DFT results

A (111)-oriented surface of Ni2TaGa (Fm-3m) (spin-unpolarized) was studied in r²SCAN, where its vacuum work function equals 4.9 eV.

Within GGA-PBEsol, a (011)-oriented surface of IrGe (Pnma) is found to have a vacuum work function of 4.7 eV.

A (110)-oriented surface of UFeIr2 (P4/mmm) was studied in r²SCAN, where its vacuum work function equals 4.0 eV.

The (110) surface of Co2Al3 (I4/mmm) was studied in r²SCAN, where its vacuum work function equals 4.6 eV.

Within r²SCAN, a (110)-oriented surface of Sc6Mg2N (Fm-3m) is found to have a vacuum work function of 3.5 eV.

Within r²SCAN, a (013)-oriented surface of NbCuSi (Pnma) is found to have a vacuum work function of 4.4 eV.

A (10-11)-oriented surface of MAX-phase Hf2SnN was studied in r²SCAN, where its vacuum work function equals 3.7 eV.

Within r2SCAN+rVV10, the (010) surface of Y6GaTe2S3 (C2/m) is found to have a vacuum work function of 3.0 eV.

Within r²SCAN, the (010) surface of Na3Li (Immm) is found to have a vacuum work function of 2.9 eV.

A (30-31)-oriented surface of ScCo3Si2 (P6/mmm) (spin-unpolarized) was studied in r²SCAN, where its vacuum work function equals 4.3 eV.

The (100) surface of La3PtI3 (I4132) was studied in r2SCAN+rVV10, where its vacuum work function equals 3.0 eV.

A (20-21)-oriented surface of CaCu3Al2 (P6/mmm) was studied in r²SCAN, where its vacuum work function equals 3.5 eV.